First-principles data

1. Tb10Si3Sb3 (P-62m): r2SCAN+rVV10 (remark: 4f levels left out) theoretical bandgap 0.00 eV
2. K₂Sb₄O₁₁ (C2/m, no. 12): HSE06 hybrid DFT theoretical bandgap 3.88 eV
3. Y₂MgS₄ (Pnma, no. 62): HSE06 hybrid DFT theoretical bandgap 3.51 eV; vs lab value: Y2MgS4 (monoclinic): band gap = 2.38 eV
4. Pb₂IrO₆ (Pbcn, no. 60): r2SCAN meta-GGA theoretical bandgap 0.00 eV
5. diamond cubic Si (Fd3̄m, no. 227): GW (G₀W₀@r2SCAN) theoretical bandgap 1.33 eV; vs lab value: band gap = 1.12 eV (diamond structure)
6. Ba₁₅CdTi₂₄O₆₄ (Cm, no. 8): HSE06 hybrid DFT theoretical bandgap 4.27 eV
7. HgCdTe₂ (P4̄m2, no. 115): HSE06 hybrid DFT theoretical bandgap 0.72 eV
8. Ag₂CdSiTe₄ (I4̄, no. 82): HSE06+D3 theoretical bandgap 1.64 eV
9. AgHgS (C2/m): r2SCAN meta-GGA theoretical bandgap 1.30 eV
10. LiLa4CoO8 (Cmmm): HSE06 hybrid DFT theoretical bandgap 3.49 eV
11. IrAsTe (P2₁3, no. 198): HSE06 hybrid DFT theoretical bandgap 1.45 eV
12. β-Ta₂H: r2SCAN meta-GGA theoretical bandgap 0.00 eV